First-principles data

| Crystal | Space group | System | Functional | Computed band gap E$_g$ [eV] | observed |
|---|---|---|---|---|---|
| GeTe | P4/m | (110) surface, 13.8 Å film | MS2 | 0.0 | bulk GeTe (amorphous): optical gap = 0.7 eV (amorphous) |
| Pb$_3$MgZnSn$_3$S$_8$ | Cm | - | HSE06 | 1.1 | - |